First-principles data

one Pt atom on free-standing pristine monolayer 1H-WSe<sub>2</sub>, at 2% biaxial tension, transition-state structure for through-plane migration across the sheet | r2SCAN+rVV10 (remark: the top is a crossing of two electronic states) | distance from the sheet's mid-plane: 1.13 Å | Bader charge of Pt: -0.43 e | Hirshfeld moment of Pt: 0.03 μB | net spin moment: 0.0 μB | shortest Pt-Se distance: 2.36 Å | shortest Pt-W distance: 2.49 Å
one Ar atom on free-standing graphene with a four-atom hole (one C and its three neighbours), at the transition state for passing through | r2SCAN+rVV10 | distance from the sheet's mid-plane: 0.00 Å | lateral distance from the defect's centre: 0.00 Å | Bader charge of Ar: -0.02 e | shortest distance from the guest Ar to the sheet's C: 2.42 Å | widening of the opening (mean in-plane move of the nearest atoms away from the guest): 0.18 Å | largest displacement of an atom of the sheet: 0.23 Å
one Cl atom on free-standing monolayer h-BN with a four-atom hole (one B and its three neighbours), at the transition state for passing through | r2SCAN+rVV10 (remark: bonds of the sheet break open) | distance from the sheet's mid-plane: 0.00 Å | Bader charge of Cl: -0.75 e | magnetic moment in the PAW sphere of Cl: 0.00 μB | shortest distance from the guest Cl to the sheet's B: 1.80 Å | largest displacement of an atom of the sheet: 0.43 Å | deformation energy of the sheet: 2.42 eV
one F atom on free-standing graphene with a divacancy rebuilt as three pentagons and three heptagons, saddle-point configuration for penetration | r2SCAN+rVV10 (remark: bonds of the sheet break open) | distance from the sheet's mid-plane: 0.00 Å | Bader charge of F: -0.64 e | magnetic moment in the PAW sphere of F: 0.00 μB | shortest distance from the guest F to the sheet's C: 1.37 Å | largest displacement of an atom of the sheet: 0.57 Å | deformation energy of the sheet: 4.15 eV